Calculated properties

When a free-standing 2D crystal of ordered GaSe0.625Te0.375 is calculated with PBEsol (remark: doubtful), the ionization energy is 5.5 eV.

We ran r2SCAN on a (100)-oriented ordered PbS0.5Se0.5 surface in No. 129 (8.5 Å film) and found that its electron affinity is 3.3 eV.

We ran PBEsol on a (100)-oriented CaBe2Ge2-type ThNi2P2 surface (4.1 Å film) and found that its work function is 4.1 eV.

When a (010)-oriented PtZnGa2Al2 surface in No. 160 (6.3 Å film) is calculated with PBEsol, the mean distance to the nearest neighbour is 2.534 Å, the distance between the film's outermost nuclei is 4.455 Å and the shortest distance between two atoms is 2.477 Å.

We ran MS2 on an antimony atom occupying a germanium lattice site (SbGe) (next to 3 Ni and 3 Pt) in Pt3Ni4Ge3Si in No. 156 (16.7% Sb) and found that its density of states within about 0.4 eV of the Fermi level is 0.430 states/eV per atom.

When LaSiGeTaO8 in No. 119 is calculated with SevenNet-l3i5 (machine-learned potential), the shear modulus (Hill average) is 30.91 GPa, the Young's modulus (Hill average) is 86.83 GPa, the elastic constant C11 is 241.5 GPa, the elastic constant C12 is 55.74 GPa, the elastic constant C13 is 106.0 GPa and the elastic constant C33 is 417.0 GPa.

In experiments on AlN (wurtzite, P63mc), the electron affinity is 1.9 eV (298 K). When the (10-10) surface of wurtzite AlN in P63mc (10.8 Å film) is calculated with PBE, the electron affinity is 3.0 eV.

When a neutral O vacancy (site 4 of 5) in Y2GeSiO7 in Cm (33-atom cell) is calculated with PBE, the calculated widest gap near the Fermi level is 3.727 eV and the calculated gap between filled and empty levels is 3.727 eV.